DFT results

Formula & Space group & Case & Theory & Remark & Electron affinity (EA) [eV] \\
\hline
Cs2SnBr4I2 & I4/mmm & (100) surface, 4.0 Å film & GAM & - & 4.36 \\
K2CdSnS4 & I-42m & (001) surface, 10.1 Å film & TASK & - & 4.81 \\
Cu$_2$GeS$_3$ (copper germanium sulphide) & Fdd2 & (010) facet, t$_{film}$ = 16.7 Å & DFT (r2SCAN) & - & 4.55 \\
Sr2CdO3 & Immm & (010) surface, 10.1 Å film & DFT (r2SCAN) & - & 1.69 \\
LiNa$_4$I$_5$ & Immm & (100) facet, t$_{film}$ = 8.9 Å & r2SCAN+D4 & - & 1.89 \\
NiRb$_2$H$_4$ & I4/mmm & (100) facet, t$_{film}$ = 5.9 Å & DFT (r2SCAN) & - & 1.22 \\
K2TiF5 (100) surface & Immm & 6.0 Å thick layer & DFT (PBEsol) & - & 1.54 \\
AgAlO2 & I-42d & (110) surface, 8.7 Å film & HISS & - & 3.98 \\
Zr$_2$Hf$_3$S$_2$Se$_8$ & Cm & 2D sheet, 2L & r2SCAN+rVV10 & - & 5.13 \\
Cs$_2$Se (dicesium selenide) & Fdd2 & (010) facet, t$_{film}$ = 19.2 Å & hybrid DFT (HSE06) & - & 0.69 \\
CuKSe & P6$_3$/mmc & (11$\bar{2}$0) facet, t$_{film}$ = 8.2 Å & TASK & - & 0.97 \\
In$_5$PAs$_3$Sb & Imm2 & (100) facet, t$_{film}$ = 8.7 Å & hybrid DFT (HSE06) & - & 3.82 \\
Sn$_3$TiS$_2$Se$_6$ & - & tellurium incorporated on the sulfur sublattice (next to 2 Sn and 1 Ti) in a sheet, 25% Te-doped & DFT (r2SCAN) & doubtful & 5.73 \\
SnTiS$_2$Se$_2$ & Imm2 & (110) facet, t$_{film}$ = 10.2 Å & DFT (PBEsol) & - & 5.36 \\
rocksalt strontium monosulfide & - & (110) facet, t$_{film}$ = 8.4 Å & HISS & - & 1.61 \\
Sn$_2$Ge$_3$S$_2$Se$_3$ & Cm & (010) facet, t$_{film}$ = 4.0 Å & HSEsol & - & 3.69 \\